Computed values

Formula & Symmetry & System & Functional & Distance from the La atom to its nearest neighbour, Si (charge +5) [Å] & Displacement of the La atom from the lattice site (charge +5) [Å] & Distance from the La atom to its nearest neighbour, C (charge +4) [Å] & Displacement of the La atom from the lattice site (charge +4) [Å] & Distance from the La atom to its nearest neighbour, Si (charge +3) [Å] & Displacement of the La atom from the lattice site (charge +3) [Å] \\
\hline
3C-SiC & #216 & substitutional La on the C site & HSE06 & 2.63 & 0.30 & 2.63 & 0.55 & 2.52 & 0.93 \\